HSEsol run on Ti₂FeIr₂PtAl₂ [P-4m2, tetragonal] finished: theoretical band gap = 0.00 eV
DFT-LDA run on NaGaS₂ [P-3m1, trigonal] finished: theoretical band gap = 1.46 eV
rVV10 run on Tl₂Ga₂STe₃ [P3m1, trigonal] finished: lowest q = 0 optical phonon frequency ν_opt (minus sign if imaginary) = 14.66 cm⁻¹
hybrid DFT (HSE06) run on Ce2O2Se [P-3m1], on the lattice of Ce2O2S (remark: doubtful) finished: theoretical band gap = 1.92 eV
vdW-DF-C09 run on CSe [P2₁3, cubic] finished: theoretical smallest valence-to-conduction band gap at the same k-point = 0.651 eV
DFT (PBEsol) run on In₅AlN₆ [Pmm2, orthorhombic] finished: heat of formation = -0.20 eV per atom
DFT (PBEsol) run on In₄NP₂As [Amm2, orthorhombic] finished: average volume per atom = 23.3 A^3/atom
DFT (r2SCAN) run on Ca₃S₂Te [P-3m1, trigonal] finished: unit cell dimension a = 4.184 angstrom, c-axis length = 10.32 angstrom, calculated density = 3.309 g/cm3, mean distance to the closest neighbouring atom = 2.933 angstrom, smallest first-neighbour distance of tellurium = 3.110 angstrom, longest Te bond length in the first coordination shell = 3.110 angstrom
r2SCAN+SOC run on TiTaMo₂ [F-43m, cubic] finished: DOS within ~0.2 eV of E_F = 1.084 states/eV per atom, average v_F = 5.220 10⁵ m/s
hybrid DFT (HSE06) run on Ti₂CoAl₃ [R-3m, rhombohedral] finished: elastic stiffness constant C33 = 305.4 GPa, elastic stiffness constant C44 = 111.2 GPa, Hill-averaged Poisson ratio = 0.221, polycrystalline longitudinal sound velocity = 7.868 km/s, transverse wave speed c_T in a polycrystalline solid = 4.707 km/s, elastic Debye temperature θ_D = 636.2 K
DFT (PBEsol) run on Mg₂Hg₂Se₃S [Pm, monoclinic] finished: effective mass of electrons = 0.09 m_0
rVV10 run on Ge₂As₂Te₅ [P-3m1, trigonal], -0.8% biaxial strain in the (10-10) plane finished: energy relative to the unstrained structure = 0.915 meV/atom, average in-plane normal stress (+ tensile, − compressive) = -0.652 GPa
DFT (PBEsol) run on CaPdPtGe₂ [I-4m2, tetragonal] finished: unit cell dimension a = 4.263 angstrom, c-axis length = 10.15 angstrom, calculated density = 8.764 g/cm3, mean distance to the closest neighbouring atom = 2.645 angstrom
rMS-RPBEl run on SnMoTe4 [P-6m2] (remark: doubtful: it includes the strain energy of another functional's geometry) finished: heat of formation = -0.07 eV per atom
PET-OMat-S (machine-learned potential) run on HfRuRhGa [F-43m, cubic] finished: lowest q = 0 optical phonon frequency ν_opt (minus sign if imaginary) = 166.0 cm⁻¹
hybrid DFT (HSE06) run on RhPd₅ [P4/mmm, tetragonal] finished: lowest q = 0 optical phonon frequency ν_opt (minus sign if imaginary) = 62.08 cm⁻¹
r2SCAN+D3(BJ) run on Hf₃Te₂ [I4/mmm, tetragonal], +4.5% uniaxial strain along [100] finished: lowest q = 0 optical phonon frequency ν_opt (minus sign if imaginary) = 57.52 cm⁻¹
DFT (PBEsol) run on SrPtGa₂Si [I4mm, tetragonal] finished: theoretical band gap = 0.00 eV
SevenNet-l3i5+D3(BJ) (machine-learned potential) run on In2Ga4PAs5 [Pmm2], -1.2% uniaxial strain along [001] finished: energy relative to the unstrained structure = 0.604 meV/atom, stress along the uniaxial loading direction (positive for tension) = -0.656 GPa
DFT (r2SCAN) run on fluorite CeO₂, +0.8% uniaxial strain along [110] finished: energy relative to the unstrained structure = 0.365 meV/atom, stress along the uniaxial loading direction (positive for tension) = 1.367 GPa
DFT (r2SCAN) run on ZnSe, +3.38% shear strain between [110] and [001] finished: mean distance to the closest neighbouring atom = 2.440 angstrom, smallest first-neighbour distance of zinc = 2.440 angstrom, longest Zn bond length in the first coordination shell = 2.466 angstrom
DFT (r2SCAN) run on Pt₆GaGe [I-42m, tetragonal] finished: DOS within ~0.2 eV of E_F = 0.525 states/eV per atom
DFT (r2SCAN) run on Al₃B₂As₅ [I-4m2, tetragonal] finished: lowest q = 0 optical phonon frequency ν_opt (minus sign if imaginary) = 75.90 cm⁻¹, average κ_L at 300 K = 41.27 W/(m·K), phonon thermal conductivity perpendicular to the c-axis at 300 K = 48.27 W/(m·K), orientation-averaged phonon thermal conductivity at 300 K for isotopically pure material = 42.09 W/(m·K)
r2SCAN+D4 run on AuS₂Br [C222₁, orthorhombic] finished: heat of formation = -0.21 eV per atom